First-principles data

Q: What does r²SCAN give for ZnS [Pa3̄]?
A: The formation enthalpy is -0.83 eV atom⁻¹.
Experiment gives ZnS (sphalerite, F-43m) a formation enthalpy of -206 kJ/mol (298 K).

Task: estimate the r²SCAN result for Ti₄FeC₃ [Pmma].
Answer: formation enthalpy -0.71 eV atom⁻¹

Q: What does r²SCAN give for Cd₄Zn₁₁Co₂SnS₁₈ [P3m1]?
A: The formation enthalpy is -0.82 eV atom⁻¹.

Task: estimate the r²SCAN result for Na₃TbHfO₅ [C2/c].
Answer: formation enthalpy -2.91 eV atom⁻¹

Task: estimate the r²SCAN result for Ni4B3 [Pnma].
Answer: formation enthalpy -0.28 eV atom⁻¹
Experimentally, Ni4B3 (Pnma) has a formation enthalpy of -179.1 kJ/mol (orthorhombic, 298 K).

Q: What does r²SCAN+rVV10 give for ZrWO₅ [P1̄]?
A: The formation enthalpy is -2.94 eV atom⁻¹.

Task: estimate the r²SCAN+rVV10 result for CoAl₂Se₄ [P2₁/c].
Answer: formation enthalpy -0.79 eV atom⁻¹

Q: What does r²SCAN give for YNb₃C₃ [R3m]?
A: The formation enthalpy is -0.57 eV atom⁻¹.

Task: estimate the r²SCAN result for Ca3ScAlSb4 [Cc].
Answer: formation enthalpy -0.98 eV atom⁻¹

Task: estimate the r²SCAN+U result for CuInO₃ [R3c].
Answer: formation enthalpy -1.18 eV atom⁻¹

Q: What does r²SCAN give for NiPd₂Se [Cmcm]?
A: The formation enthalpy is -0.13 eV atom⁻¹.

Q: What does HSE06 give for Ba₃SrCa₄Re₈O₂₄ [Pm]?
A: The formation enthalpy is -2.00 eV atom⁻¹.

Task: estimate the r²SCAN+rVV10 result for Sc₂SbTe₃ [Cm].
Answer: formation enthalpy -1.18 eV atom⁻¹

Q: What does r²SCAN+U+rVV10 give for Pb3TiO4 [Pm]?
A: The formation enthalpy is -1.90 eV atom⁻¹.

Q: What does r²SCAN+rVV10 give for Cu₂PSe₄ [I4̄2m]?
A: The formation enthalpy is -0.16 eV atom⁻¹.

Task: estimate the r²SCAN result for VPt₂Al₃ [P3̄m1].
Answer: formation enthalpy -0.91 eV atom⁻¹